When YLuCl₃F₃ in Fmm2, no. 42 is calculated with r2SCAN meta-GGA (remark: doubtful: the cell and its end members may not have kept one structure), the YLuF₆–YLuCl₆ mixing energy (Fm3̄m endmembers as reference) is 0.808 meV atom⁻¹.